Simulation summary

- Ni, (111) in-plane biaxial strain of +0.8%: DFT-PBE net magnetic moment 0.62 μB/atom; vs experiment: unstrained Ni (fcc, Fm-3m): saturation moment per atom 0.604 μB
- WCrO<sub>6</sub> (space group P4/mmm), (001) in-plane biaxial strain of -3%: WC net magnetic moment 0.02 μB/atom
- MnFeGe<sub>4</sub> (space group I422): DFT-PBEsol net magnetic moment 0.41 μB/atom
- NaCaVO<sub>4</sub> (space group Cmcm): DFT-r2SCAN net magnetic moment 0.00 μB/atom